Simulation summary

SiCl adlayer on the Rh(100) surface, surface cell area 1.16 nm²
functional: rev-vdW-DF2
remark: at best metastable in rev-vdW-DF2; a forced packing, past saturation
coverage-dependent average formation energy per adsorbate, θ = 11.2 nm⁻², relative to SiH4, HCl and H2 in the gas phase: -2.77 eV